First-principles data

When GaFe3Hf3Ge2 (P-62m, #189) is calculated with r2SCAN, the heat of formation is -0.49 eV atom⁻¹.